Calculated properties

melt-quenched amorphous Fe0.72B0.2W0.08 by r²SCAN (remark: a learned potential made the glass) -> harmonic heat capacity (500 K) 0.412 J/(g K), harmonic heat capacity (600 K) 0.419 J/(g K)
glassy Te0.5Sb0.27Ga0.17Ge0.06 by r2SCAN+rVV10 (remark: a learned potential made the glass; this method failed its lab check; its conductivities tend to be low) -> Allen-Feldman thermal conductivity (100 K) 0.139 W/(m K), Allen-Feldman thermal conductivity (150 K) 0.145 W/(m K), Allen-Feldman thermal conductivity (200 K) 0.147 W/(m K), Allen-Feldman thermal conductivity (250 K) 0.148 W/(m K), Allen-Feldman thermal conductivity (400 K) 0.149 W/(m K), Allen-Feldman thermal conductivity (500 K) 0.149 W/(m K)